{"compound": "MnFe2Ni3", "space_group": "P4/mmm, #123", "method": "DFT-HSE06", "calculated energy band gap [eV]": 0.00}
{"compound": "anatase-type SnO2", "space_group": "I41/amd", "method": "DFT-HSE06", "crystallographic density D_x [g/cm^3]": 6.167, "mean nearest-neighbour distance [Å]": 2.051, "length of lattice vector a [Å]": 3.988, "c-axis lattice parameter [Å]": 10.21, "minimum pair distance r_min around Sn sites [Å]": 2.051, "experimental value": "SnO2 (phase not stated): density 6950 kg/m³ (tetragonal)"}
{"compound": "ZrAg3", "space_group": "P63/mmc, #194", "method": "r2SCAN-L", "calculated energy band gap [eV]": 0.00}
{"compound": "InCdVBr6", "space_group": "P312", "method": "DFT-PBEsol", "calculated energy band gap [eV]": 0.00}
{"compound": "LiBaAs", "space_group": "P-6m2, #187", "method": "DFT-PBEsol", "atomic volume [Å3/atom]": 26.2}
{"compound": "CaNiZn4", "space_group": "P-6m2", "system": "on the lattice of CaNiCu4", "method": "DFT-r2SCAN", "ρ(300 K) [uOhm cm]": 13.2}
{"compound": "SrBrCl", "space_group": "F-43m", "method": "DFT-PBEsol", "atomic volume [Å3/atom]": 30.0}
{"compound": "AcHgO6I", "space_group": "P312, #149", "method": "DD-PBE0+SOC", "calculated smallest direct gap [eV]": 4.000}
{"compound": "V6AlGa", "space_group": "Pm-3", "system": "on the lattice of V6AlSn", "method": "DFT-PBEsol", "near-Fermi-level density of states (DOS, window half-width ≈ 0.2 eV) [states/eV per atom]": 1.846, "spin polarization near the Fermi level [%]": -2.77, "largest local magnetic moment (spin contribution) [μ_B]": 0.188}
{"compound": "Sr2NiCuSb2", "space_group": "P-6m2, #187", "method": "HISS+SOC", "lowest q = 0 optical phonon frequency ν_opt (minus sign if imaginary) [cm⁻¹]": 62.39}
{"compound": "Y2IrSi2", "space_group": "P4/mbm", "method": "DFT-PBEsol", "remark": "doubtful: the cell is unstable against strain in DFT", "elastic stiffness constant C11 [GPa]": -222.1, "elastic stiffness constant C12 [GPa]": 554.6, "elastic stiffness constant C13 [GPa]": 82.42, "elastic stiffness constant C33 [GPa]": 222.0, "elastic stiffness constant C44 [GPa]": 89.53}
{"compound": "Mo2PtS6", "space_group": "C2/m, #12", "method": "r2SCAN+rVV10", "E_form [eV atom⁻¹]": -0.74}